Calculated properties

BiGaTi2S6 in P2_1/m by DFT (r2SCAN) -> number of electrons in occupied 3d states per Ti atom 2.6, occupied Ti 3d band centre relative to EF -2.83 eV, number of electrons in occupied 3p states per S atom 4.7, occupied S 3p band centre relative to EF -3.81 eV
Mg5AgGa4 in P4/mmm by DFT (r2SCAN) -> number of electrons in occupied 4d states per Ag atom 9.9, occupied Ag 4d band centre relative to EF -5.54 eV, number of electrons in occupied 4s states per Ga atom 1.6, occupied Ga 4s band centre relative to EF -5.96 eV, number of electrons in occupied 4p states per Ga atom 2.8, occupied Ga 4p band centre relative to EF -3.04 eV
HfZr2Sn4Sb2 in C2 by DFT (r2SCAN) -> mean Hf Bader volume 16.9 Å3, mean Zr Bader volume 16.5 Å3, mean Sn Bader volume 24.9 Å3, mean Sb Bader volume 27.0 Å3
Sr6Al7O16F in I-42d by DFT (r2SCAN) -> C11 183 GPa, C12 62.2 GPa, C13 67.4 GPa, C33 195 GPa, C44 46.1 GPa, C66 46.2 GPa
Li2AgAsO4 in I-42m by DFT (r2SCAN) -> splitting of the top two valence bands 0.81 eV
NaSc2UO6 in R3 by hybrid DFT (HSE06) -> calculated bandgap energy 3.8 eV
TlCu2ZrF8 in C2/m by r2SCAN+U -> plasma frequency 0.25 eV, square root of the mean-square Fermi velocity 0.41 ×10⁵ m/s, interconnect figure of merit ρλ 357 ×10⁻¹⁶ Ω m², lowest plasma frequency ωp 0.17 eV, maximum plasma frequency 0.33 eV, resistivity–mean free path product along the best axis 221 ×10⁻¹⁶ Ω m²
shandite-type Pd3Pb2Se2 by DFT (r2SCAN) -> mean Pd Bader volume 18.4 Å3, mean Pb Bader volume 23.8 Å3, mean Se Bader volume 24.6 Å3
CsGeBrF2 in P2_1/m by r2SCAN+rVV10 -> Ge quadrupolar coupling constant CQ (absolute value) 82.0 MHz, frequency of the uppermost Ge NQR line 13.5 MHz, main component Vzz of the EFG tensor at Br 22.5 ×10²¹ V/m², ηQ(Br) 0.04, Br quadrupolar coupling constant CQ (absolute value) 168 MHz, frequency of the uppermost Br NQR line 84.0 MHz
Ca8Pt2Au3 in Cmmm by DFT (r2SCAN) -> mean ε2 over 800–2500 nm (interband only, no Drude term) 38
Pt4Cu5Al in P-1 by DFT (r2SCAN) -> ρλ along the worst axis 13.0 ×10⁻¹⁶ Ω m²
K2Ca2Ge2O7 in P-31m by r2SCAN shifted to the HSE06 gap -> long-wavelength index of refraction 1.70, optical dielectric constant 2.91, real part of the complex refractive index at 589 nm 1.72, birefringence in the long-wavelength limit 0.035, birefringence at 589 nm 0.037, reciprocal dispersive power 50
MgAg2In in P6_3/mmc by DFT (r2SCAN) -> main component Vzz of the EFG tensor at In 19.1 ×10²¹ V/m², ηQ(In) 0.00, In quadrupolar coupling constant CQ (absolute value) 356 MHz, frequency of the uppermost In NQR line 59.3 MHz
Rh5SnSi in P4/mmm by DFT (r2SCAN) -> Rh 4d contribution to N(EF) in states per eV per Rh atom 0.83, Sn 5s contribution to N(EF) in states per eV per Sn atom 0.10, Sn 5p contribution to N(EF) in states per eV per Sn atom 0.17, Si 3p contribution to N(EF) in states per eV per Si atom 0.28
NpTi2O6 in C2/m by DFT (r2SCAN) -> volume per atom 12 Å³/atom
Mg2Ni3Ge2 in Pmma by DFT (r2SCAN) -> ρλ along the worst axis 30.3 ×10⁻¹⁶ Ω m²